linear response in r2SCAN gives Nb2MoGa (space group P42/mmc) (spin-orbit: if heavy) a λe-ph of 1.11. linear response in r2SCAN gives CuBe6 (space group R-3) (spin-orbit: if heavy) a λe-ph of 0.34. linear response in r2SCAN predicts that NaNb2CO2 (space group P63/mmc) (spin-orbit: if heavy) has a λe-ph of 0.74. linear response in r2SCAN predicts that Y4Cu2Cd3 (space group P2/m) has a λe-ph of 0.52.